Simulation summary

Calculations on Co$_{2}$NiAl$_{5}$(1 0 0) surface [I4mm, tetragonal] (9.9 Å thick) with HSE12 yield a work function of 4.56 eV.